Calculated properties

1. Th₅Sn₄ in P6₃/mcm: r²SCAN distance between the nearest thorium and tin atoms 3.16 Å, distance between nearest thorium atoms 3.29 Å
2. C17H14O2 in Cc: r2SCAN+rVV10 distance between the nearest hydrogen and oxygen atoms 1.03 Å, distance between the nearest carbon and hydrogen atoms 1.08 Å, distance between the nearest carbon and oxygen atoms 1.27 Å, distance between nearest carbon atoms 1.35 Å
3. K₂Ag₂CaCl₆ in C2/m: r2SCAN+rVV10 distance between the nearest silver and chlorine atoms 2.44 Å, distance between the nearest calcium and chlorine atoms 2.72 Å, distance between the nearest potassium and chlorine atoms 3.07 Å
4. NbO(PO₄) in P4/n: r²SCAN distance between the nearest phosphorus and oxygen atoms 1.53 Å, distance between the nearest niobium and oxygen atoms 1.76 Å
5. Sr₃UO₆ in P2₁/c: r²SCAN distance between the nearest uranium and oxygen atoms 2.07 Å, distance between the nearest strontium and oxygen atoms 2.44 Å
6. BaO2 in Cmce: r²SCAN distance between nearest oxygen atoms 1.48 Å, distance between the nearest barium and oxygen atoms 2.60 Å
7. AgGaO₂ in I4̄2d: r²SCAN distance between the nearest gallium and oxygen atoms 1.84 Å, distance between the nearest silver and oxygen atoms 2.38 Å
8. Mn₃Fe₈Si₅ in Pm3̄m: r²SCAN distance between the nearest iron and silicon atoms 2.36 Å, distance between the nearest manganese and iron atoms 2.41 Å
9. K3Np2PuSe6 in C2/m: r2SCAN+rVV10 distance between the nearest plutonium and selenium atoms 2.94 Å, distance between the nearest neptunium and selenium atoms 2.95 Å, distance between the nearest potassium and selenium atoms 3.29 Å
10. BaFe2C2 in I4/mmm: r²SCAN distance between the nearest iron and carbon atoms 1.93 Å, distance between the nearest barium and carbon atoms 3.24 Å
11. C₈H₂Mn₂O₆ in R3̄: r2SCAN+rVV10 distance between the nearest hydrogen and carbon atoms 1.08 Å, distance between the nearest carbon and oxygen atoms 1.26 Å, distance between nearest carbon atoms 1.39 Å, distance between the nearest manganese and oxygen atoms 2.05 Å
12. Zr₂MoAl₃ in R3̄m: r²SCAN distance between nearest aluminum atoms 2.66 Å, distance between the nearest molybdenum and aluminum atoms 2.67 Å, distance between the nearest zirconium and aluminum atoms 3.10 Å